Calculated properties

Q: What does r2SCAN on r2SCAN+rVV10 geometries give for a Ru atom (bonded to H and 6 C, and to 2 Si and Ni of the surface) of intact adsorbed RuCp2 on bare, unpassivated NiSi(010) (space group No. 62, Pnma setting, b shortest) (coverage 0.89 × 10¹⁴ cm⁻²) (remark: the thin slab distorts; the surface is metastable, as it has a lower form; partly dissociated, with a bond stretched by over 18%)?
A: The ground-state Bader charge of Ru is 0.00 e, the net Bader charge of the core-ionized ruthenium atom, core-hole charge included is -0.27 e and the screening electrons gained by the adsorbate with the core hole (Bader count, which overstates charge transfer) is 1.08.